1. AlAs (F-43m) with Be on 6.25% of the Al sites (1.4×10²¹ cm⁻³), periodic array of neutral dopants, at the undoped r2SCAN lattice, no spin-orbit coupling: DFT (r2SCAN) (remark: not checked against measurements) energy shift of the top of the valence band on doping, with the cores of the host atoms lined up 0.142 eV, VBM spectral weight 99 %, beryllium character of the valence band edge 1.5 %, shift of the conduction band minimum on doping, referenced to the host atomic cores 0.125 eV, spectral weight retained by the conduction band edge 100 %, Be contribution to the conduction band minimum 2.2 %
2. Si-doped GaAlAs$_{2}$ (P-4m2, 1.4×10²¹ cm⁻³, 12.5% of Al sites substituted), ordered alloy, neutral dopants in a periodic supercell, undoped r2SCAN lattice parameters, without SOC: TASK on r2SCAN geometries (remark: not checked against measurements) energy shift of the top of the valence band on doping, with the cores of the host atoms lined up -0.070 eV, VBM spectral weight 99 %, silicon character of the valence band edge 0.7 %, shift of the conduction band minimum on doping, referenced to the host atomic cores -0.114 eV, spectral weight retained by the conduction band edge 97 %, Si contribution to the conduction band minimum 2.1 %
3. anatase TiO$_{2}$ (I41/amd) doped with Ce on 1.56% of the Ti sites (4.6×10²⁰ cm⁻³), periodic dopants in charge state q = 0, undoped lattice parameters from r2SCAN, w/o SOC: TASK on r2SCAN geometries (remark: not checked against measurements) energy shift of the top of the valence band on doping, with the cores of the host atoms lined up -0.004 eV, VBM spectral weight 97 %, cerium character of the valence band edge 0.9 %, shift of the conduction band minimum on doping, referenced to the host atomic cores 0.021 eV, spectral weight retained by the conduction band edge 97 %, Ce contribution to the conduction band minimum 0.1 %
4. Zn2SnO4 (P4122) with Zr on 12.5% of the Zn sites (3.1×10²¹ cm⁻³), periodic array of neutral dopants, site beside 4 O, at the undoped r2SCAN lattice, site symmetry 1, no spin-orbit coupling: HSE06 on r2SCAN geometries (remark: not checked against measurements; the host is distorted throughout the cell; another form is close in energy, and other methods may prefer it) energy shift of the top of the valence band on doping, with the cores of the host atoms lined up -0.057 eV, VBM spectral weight 71 %, zirconium character of the valence band edge 0.1 %